First-principles data

* hydrogen-containing amorphous carbon (36 at.% H, cell formula C<sub>96</sub>H<sub>54</sub>), reaction C=C + H2O → C(OH)-CH of one molecule with one C=C bond, at one 1.33 Å bond picked as typical, with the attacked C bonded to 3 C, and the double bond's other C to 3 C at angles of 108° and 125° to the bond, in the product: r²SCAN+rVV10 (remark: the glass is a bond-switching model) distance from the attacked C to the double bond's other C 1.53 Å, distance from the attacked C to the molecule's O 1.45 Å, distance from the molecule's O to the transferred H 2.11 Å, distance from the double bond's other C to the transferred H 1.07 Å